{"compound": "bare (11-20) face of 4H-SiC", "system": "surface Si atom (bonded to 3 C, and to O of the adsorbate; level with the adsorbate-free surface's top heavy atom; one of 2 alike) beside reacted acetic acid (split into C2H3O2 (on C and Si) and H (on C)), θ = 0.93 nm⁻²", "method": "r2SCAN on r2SCAN+rVV10 geometries", "remark": "other products may be lower", "ground-state q_Bader(Si) [e]": 2.90, "Si Bader charge (core-hole state, incl. hole charge) [e]": 2.22, "max–min spread in initial-state Si 2p3/2 chemical shifts among like atoms [eV]": 0.28}
{"compound": "Si(111), with one Cl on each top Si atom", "system": "surface Si atom (bonded to 3 Si, and to Si of the adsorbate; 1.9 Å below the adsorbate-free surface's top heavy atom) beside reacted Si2H6 (split into SiH3 (on Si) and ClH3Si (with Cl from the slab, with no bond to the surface)), coverage 0.87 per nm²", "method": "r2SCAN on r2SCAN+rVV10 geometries", "remark": "other products may be lower", "ground-state q_Bader(Si) [e]": 0.00, "Si Bader charge (core-hole state, incl. hole charge) [e]": -1.51}
{"compound": "clean C54 TiSi2(001) surface", "system": "surface Si atom (bonded to 4 Ti, and to Si of the adsorbate; 0.1 Å above the adsorbate-free surface's top heavy atom) beside reacted SiMe3(OMe) (split into C3H9Si (on Si and Ti) and CH3O (on Ti)), θ = 0.64 nm⁻²", "method": "r2SCAN on r2SCAN+rVV10 geometries", "remark": "the thin slab distorts; the surface is metastable, as it has a lower form; other products may be lower", "ground-state q_Bader(Si) [e]": -0.46, "Si Bader charge (core-hole state, incl. hole charge) [e]": -1.11}